Calculated properties

C54 TiSi<sub>2</sub>(001)/N-terminated TiN(111) coincidence interface containing interstitial F, one solute atom per 1.38 nm², matched at 7:19 surface cells, rotated by 4.2°, TiN strained by -3.1% and -3.6%, with a the shortest axis and c the longest by r2SCAN meta-GGA (remark: not checked against measurements; an idealized interface, with no sites tried inside the TiN) → segregation energy from an interstitial site in bulk TiSi2 (negative if bound) (most stable site) -2.79 eV
interstitial F at the coincidence interface of C54 TiSi2(001) with N-terminated wurtzite AlN(000-1), one solute atom per 0.79 nm², matched at 4:9 surface cells, rotated by 0.1°, AlN strained by 2.5% and 1.9%, with a the shortest axis and c the longest by RPBE (remark: not checked against measurements; an idealized interface, with no sites tried inside the AlN) → segregation energy from an interstitial site in bulk TiSi2 (negative if bound) (most stable site) -3.38 eV